DFT results

According to r2SCAN meta-GGA, hexagonal Mg3CoPd2Sn3 (space group P-62m) has a volume of 18.0 Å³/atom.
At the r2SCAN meta-GGA level, tetragonal BaScIn (space group P4/nmm) shows a nearest neighbours (Sc–In) of 2.99 Å and a nearest neighbours (Ba–In) of 3.63 Å.
According to r2SCAN meta-GGA, tetragonal Hf2In3 (space group P4/m) has a resistivity times mean free path along worst axis of 23.3 ×10⁻¹⁶ Ω m².
According to r2SCAN meta-GGA, orthorhombic CsIOF4 (space group Pnma) has a field gradient Vzz (Cs) of 2.26 ×10²¹ V/m², a field gradient's asymmetry (Cs) of 0.40, a quadrupole coupling size (Cs) of 0.188 MHz, a highest NQR line (Cs) of 0.040 MHz, a field gradient Vzz (I) of -86.7 ×10²¹ V/m² and a field gradient's asymmetry (I) of 0.01.